Computed values

According to B3LYP, orthorhombic CdHgPBr (Pmm2) has a theoretical VBM–CBM gap of 2.0 eV. According to LDA, monoclinic Ba4TiSnO8 (C2/m) has a ΔH_f of -3.0 eV atom⁻¹. At the MACE-MPA-0 (machine-learned potential) level, rhombohedral ordered K0.5Li0.5TaO3 (R3) (remark: without LO-TO splitting) shows an ω_max(Γ) of 908 cm⁻¹. According to WC, hexagonal MgCuP (P-62m) (remark: doubtful: it includes the strain energy of another functional's geometry) has a ΔH_f of -0.5 eV atom⁻¹. At the r²SCAN level, a 2D form of ordered W0.5Mo0.5S1.25Se0.75 (uniaxial strain ε_yy = +2.4%, y in-plane and ⊥ shortest lattice vector) shows a conduction-band effective mass of 0.38 m₀. At the PBEsol level, rhombohedral ordered SnS1.75Te0.25 (R3m) (remark: doubtful: the gap is so narrow that the bands may be inverted) shows a hole eff. mass (directional harmonic avg.) of 0.822 m₀. According to PBEsol, rhombohedral Sb2Ga3N5 (R3m) has a density of states within about 0.2 eV of the Fermi energy of 0.179 states/eV per atom. At the PET-OMat-S (machine-learned potential) level, monoclinic Mn2SiTeO7 (Cm) shows a volume of 13 A^3/atom. According to SevenNet-0+D3(BJ) (machine-learned potential), rhombohedral ordered MgSn0.5Si0.5O3 (R3) has an isotropic shear modulus μ (Hill approximation) of 83.85 GPa, a Hill-averaged Young's modulus of 215.1 GPa, an elastic modulus C11 of 333.5 GPa, an elastic modulus C12 of 143.8 GPa, an elastic modulus C13 of 81.45 GPa and an elastic modulus C33 of 240.3 GPa. At the rSCAN level, hexagonal TaAl (P-6m2) shows a density of states within about 0.2 eV of the Fermi energy of 0.432 states/eV per atom and a mean Fermi speed of 6.328 10⁵ m/s. At the PET-MAD-S 1.6 (machine-learned potential) level, tetragonal ordered Mg0.5Hg0.5S (P4/mmm) shows a bulk elastic modulus of 75 GPa. According to PBEsol, tetragonal Th2Ga (I4/mcm) (remark: without LO-TO splitting) has an ω_max(Γ) of 165 cm⁻¹. According to PBE, trigonal NbCrMo (P3m1) (using the NbWMo cell parameters) has a density of states within about 0.2 eV of the Fermi energy of 0.652 states/eV per atom and a mean Fermi speed of 5.886 10⁵ m/s. According to PBEsol, orthorhombic PbGe2SiO8 (Cmm2) (using the WGe2SiO8 cell parameters) has a theoretical smallest direct gap of 1.142 eV. At the PBE level, MgZn4O5 (R3m) (at 10 GPa) shows a volume of 12 A^3/atom. At the PBE level, a 2D form of InS shows a hole eff. mass (directional harmonic avg.) of 0.572 m₀ and an average in-plane Young's modulus of the sheet of 26.64 N/m.